{"formula": "AlCuNi", "sg": "No. 156", "xc": "WC", "E_form [eV atom⁻¹]": -0.2}
{"formula": "Zr4AgCu", "sg": "C2/m", "xc": "DFT (PBEsol)", "E_form [eV atom⁻¹]": -0.1}
{"formula": "NbTi3Ge4", "sg": "Pmmm", "xc": "PET-OMAD-S (machine-learned potential)", "E_form [eV atom⁻¹]": -0.5}
{"formula": "CaCuO4Sn", "sg": "No. 107", "xc": "WC", "remark": "doubtful: it includes the strain energy of another functional's geometry", "E_form [eV atom⁻¹]": -1.6}
{"formula": "cubic perovskite GeO3Ti", "xc": "WC", "E_form [eV atom⁻¹]": -2.0}
{"formula": "Sb2TaZn", "sg": "No. 160", "xc": "PET-OMAD-S (machine-learned potential)", "E_form [eV atom⁻¹]": 0.6}
{"formula": "ordered Pb2SnS2Te0.5Se0.5", "sg": "No. 38", "xc": "PET-OMAD-S (machine-learned potential)", "E_form [eV atom⁻¹]": -0.4}
{"formula": "MoIr", "sg": "P-6m2", "xc": "SevenNet-l3i5 (machine-learned potential)", "E_form [eV atom⁻¹]": -0.2}